H (P6<sub>3</sub>/mmc) by diffusion Monte Carlo on cohesion (with LDA's fixed nodes, against r2SCAN+rVV10) -> DMC correction to the cohesive energy 0.04 eV atom⁻¹
AsBe<sub>2</sub>CaP (P2/m) by diffusion Monte Carlo on cohesion (with LDA's fixed nodes, against r2SCAN) -> DMC correction to the cohesive energy -0.30 eV atom⁻¹
B<sub>2</sub>Be<sub>11</sub>C<sub>5</sub> (P3m1) by diffusion Monte Carlo on cohesion (with LDA's fixed nodes, against r2SCAN+rVV10) -> DMC correction to the cohesive energy -0.40 eV atom⁻¹
alpha-O<sub>2</sub>Se by diffusion Monte Carlo on cohesion (with LDA's fixed nodes, against r2SCAN+rVV10) -> DMC correction to the cohesive energy -0.29 eV atom⁻¹
TeO2 (Ama2) by diffusion Monte Carlo on cohesion (with LDA's fixed nodes, against r2SCAN+rVV10) -> DMC correction to the cohesive energy -0.39 eV atom⁻¹
LiCaN (Pnma) by diffusion Monte Carlo on cohesion (with LDA's fixed nodes, against r2SCAN) -> DMC correction to the cohesive energy -0.10 eV atom⁻¹
BeKSb (P-6m2) by diffusion Monte Carlo on cohesion (with LDA's fixed nodes, against r2SCAN) -> DMC correction to the cohesive energy -0.13 eV atom⁻¹
CsAsTeO6 (P312) by diffusion Monte Carlo on cohesion (with LDA's fixed nodes, against r2SCAN) -> DMC correction to the cohesive energy -0.14 eV atom⁻¹
F6LiRb2Sc (Fm-3m, cubic) by diffusion Monte Carlo on cohesion (with LDA's fixed nodes, against r2SCAN) -> DMC correction to the cohesive energy 0.02 eV atom⁻¹
IO<sub>3</sub> (C2/m) by diffusion Monte Carlo on cohesion (with LDA's fixed nodes, against r2SCAN+rVV10) -> DMC correction to the cohesive energy -0.40 eV atom⁻¹
CsSb (P2<sub>1</sub>2<sub>1</sub>2<sub>1</sub>) by diffusion Monte Carlo on cohesion (with LDA's fixed nodes, against r2SCAN+rVV10) -> DMC correction to the cohesive energy -0.12 eV atom⁻¹
AlLi<sub>2</sub>Na<sub>3</sub>O<sub>8</sub>Si<sub>2</sub> (Cmce) by diffusion Monte Carlo on cohesion (with LDA's fixed nodes, against r2SCAN) -> DMC correction to the cohesive energy -0.10 eV atom⁻¹
monoclinic O<sub>2</sub>Zr by diffusion Monte Carlo on cohesion (with LDA's fixed nodes, against r2SCAN+rVV10) -> DMC correction to the cohesive energy 0.04 eV atom⁻¹
Al<sub>2</sub>As<sub>4</sub>Ca<sub>3</sub> (C2/c) by diffusion Monte Carlo on cohesion (with LDA's fixed nodes, against r2SCAN) -> DMC correction to the cohesive energy -0.18 eV atom⁻¹
Ba<sub>2</sub>ISb (Fm-3m) by diffusion Monte Carlo on cohesion (with LDA's fixed nodes, against r2SCAN+rVV10) -> DMC correction to the cohesive energy -0.21 eV atom⁻¹
AlAs<sub>3</sub>Ca<sub>3</sub> (Pnma) by diffusion Monte Carlo on cohesion (with LDA's fixed nodes, against r2SCAN+rVV10) -> DMC correction to the cohesive energy -0.34 eV atom⁻¹